Simulation summary

rhombohedral HfZr3O8 (space group No. 166), pressure: 7.5 GPa by SCAN -> computed Eg (direct) 4.247 eV